Simulation summary

| crystal | space group | method | energy of formation [eV/atom] |
|---|---|---|---|
| PdIrSc₂ | No. 225 | r²SCAN | -1.0 |
| La3In3Ga | C2/m | r²SCAN | -0.7 |
| Al₁₀Cr₂Mg | No. 63 | r²SCAN | -0.1 |
| Y₃Se₂ | No. 164 | r2SCAN+rVV10 | -1.6 |
| Hf5MoZn4 | P4/mmm | r²SCAN | -0.2 |
| La3Pd3Pt | Imm2 | r²SCAN | -0.9 |
| Ac2BiN | P4/nmm | r2SCAN+rVV10 | -1.4 |
| RuPb₂CaO₆ | No. 148 | r²SCAN | -1.6 |
| Al₁₂TiMg₁₆ | No. 217 | r²SCAN | 0.0 |
| VNbAu₂S₄ | No. 187 | r²SCAN | -0.9 |
| CeLi₂NaI₆ | No. 146 | r2SCAN+U | -1.5 |
| ordered Sr₀.₇₅Ca₀.₂₅Br₁.₅Cl₀.₅ | No. 12 | r2SCAN+rVV10 | -2.5 |
| Al₂Sc₁₁Ge₈ | No. 139 | r²SCAN | -0.9 |
| NiC4O4·4H2O | C2/c | r2SCAN+U+rVV10 | -0.9 |
| Pt₄BaGe | No. 12 | r²SCAN | -0.6 |
| PdCdK₂F₆ | No. 225 | r²SCAN | -2.4 |